DFT results

r2SCAN predicts that a Zn-on-Ni substitution (Zn_Ni) in TiNiAl2 (P3m1, trigonal) (1 out of 9) has a cell parameter a of 2.800 Å, a lattice parameter c of 8.562 Å, an average distance from the dopant site to its 12 nearest neighbors of 2.686 Å and a ΔV/V (per-atom volumes) of 0.908 %.

r2SCAN gives Co2ZnB (P2_1/m, monoclinic) a computed electronic band gap of 0.00 eV.

PBEsol predicts that the (001) surface of YCo4Sn6 (I-42m) (9.3 Å film) has an E_surf of 1.18 J m-2.

optB88-vdW predicts that the (110) ordered Hf0.25Zr0.5Ti0.25N surface (P4mm, tetragonal) (4.5-Å-thick slab) (remark: doubtful: it includes the strain energy of another functional's geometry) has an E_surf of 1.71 J m-2.